{"formula": "orthorhombic Ti₂CSi", "sg": "Pmmn", "xc": "MACE-MPA-0 (machine-learned potential)", "average volume per atom [Å3/atom]": 13}
{"formula": "orthorhombic LiHS", "sg": "Pmc2₁", "xc": "HSE06@PBE", "calculated direct band gap [eV]": 4.593}
{"formula": "trigonal indium aluminum gallium nitride In₃AlGa₂N₆", "sg": "P31m", "xc": "GFN1-xTB (tight binding)", "average volume per atom [Å3/atom]": 15}
{"formula": "orthorhombic Fe₂Co₃Pt intermetallic", "sg": "Cmmm", "case": "+1.6% equibiaxial strain in (100), other strain components zero", "xc": "GGA-PBEsol", "D(E) averaged from about 0.2 eV below to about 0.2 eV above E_F [states/eV per atom]": 0.897, "near-E_F spin polarization [%]": -65.90, "max. atomic spin moment m_s [μ_B]": 2.762, "energy relative to the unstrained structure [meV per atom]": 9.359, "mean in-plane stress (negative in compression) [GPa]": 7.866}
{"formula": "trigonal TiVCN", "sg": "P3m1", "xc": "GGA-PBE", "average volume per atom [Å3/atom]": 10}
{"formula": "rhombohedral Pd₃Ni₄ intermetallic", "sg": "R3̄m", "case": "ferromagnetic (112̄0) sheets with alternating magnetization", "xc": "GGA-PBE", "theoretical density [g/cm^3]": 10.13, "mean NN distance [Å]": 2.529}
{"formula": "monoclinic ordered Ta₀.₅Nb₀.₅N", "sg": "Pm", "xc": "PET-OMAD-S (machine-learned potential)", "average volume per atom [Å3/atom]": 11}
{"formula": "rhombohedral magnesium zinc sulfide Mg₆ZnS₇", "sg": "R3̄m", "case": "uniaxial [0001] strain of +0.75%", "xc": "MACE-MPA-0 (machine-learned potential)", "average volume per atom [Å3/atom]": 18}
{"formula": "indium selenide InSe", "case": "2D form, biaxially strained in plane by -1.5%", "xc": "GGA-PBE", "reciprocal of the direction-averaged inverse hole effective mass [m_e]": 3.631, "energy relative to the unstrained structure [meV per atom]": 4.094, "mean normal membrane stress (tension positive) [N/m]": -1.034}
{"formula": "Zr2CSi", "sg": "R-3m", "case": "at 2 GPa", "xc": "GGA-PBE", "calculated bandgap [eV]": 0.0}
{"formula": "SnGePb6", "sg": "P-42m", "case": "+0.75% biaxial strain in the (001) plane", "xc": "PET-MAD-S 1.6 (machine-learned potential)", "energy relative to the unstrained structure [meV per atom]": 0.558, "mean in-plane stress (negative in compression) [GPa]": 0.312}
{"formula": "rhombohedral magnesium iron oxide MgFeO₂", "sg": "R3̄m", "xc": "GGA-PBE", "average volume per atom [Å3/atom]": 10}